First-principles data

We ran TM on monoclinic PdAuAl2 in C2/m and found that its formation energy per atom is -0.51 eV per atom.
When tetragonal CaTa2O6 in P4/mmm is calculated with SCAN (remark: doubtful: it includes the strain energy of another functional's geometry), the formation energy per atom is -3.26 eV per atom.
We ran MACE-MPA-0 (machine-learned potential) on trigonal Ga3Al2SbN3As3 in P31m and found that its formation energy per atom is -0.15 eV per atom.
When trigonal SnGeSb in P-3m1 is calculated with HSE06 hybrid DFT (remark: doubtful: it includes the strain energy of another functional's geometry), the formation energy per atom is 0.15 eV per atom.
When tetragonal Mg3TiRh4 in P4/mmm is calculated with DFT (PBEsol), the formation energy per atom is -0.61 eV per atom.
We ran r2SCAN meta-GGA on trigonal Mn2Co3Zn in P-3m1 and found that its formation energy per atom is -0.05 eV per atom.
When monoclinic Ba4Sr3MgSi4 in Pm is calculated with DFT (PBEsol), the formation energy per atom is -0.38 eV per atom.
We ran BLYP on monoclinic BaAg2SnSe4 in P2 (remark: doubtful: it includes the strain energy of another functional's geometry) and found that its formation energy per atom is -0.66 eV per atom.
When hexagonal Ti5Al4 in P63/mcm is calculated with r2SCAN+D3(BJ)-ATM, the formation energy per atom is -0.38 eV per atom.
We ran PET-OMat-S (machine-learned potential) on monoclinic KFeSe2 in C2/c and found that its formation energy per atom is -0.67 eV per atom.
When trigonal SnMo2Se2Te4 in P3m1 is calculated with rVV10, the formation energy per atom is -0.11 eV per atom.
We ran OFR2 on monoclinic PdHgCu3 in C2/c (remark: doubtful: it includes the strain energy of another functional's geometry) and found that its formation energy per atom is 0.00 eV per atom.
When Rb2GeH5F in I4mm is calculated with r2SCAN meta-GGA, the formation energy per atom is -0.61 eV per atom.
We ran DFT-LDA on monoclinic ScBiO3 in C2/m (remark: doubtful: it includes the strain energy of another functional's geometry) and found that its formation energy per atom is -2.67 eV per atom.
When monoclinic Co2NiCu2Al5 in Cm is calculated with DFT (PBEsol), the formation energy per atom is -0.40 eV per atom.
We ran PET-OMat-S (machine-learned potential) on RbTlZn2Sb2 in P-3m1 and found that its formation energy per atom is -0.20 eV per atom.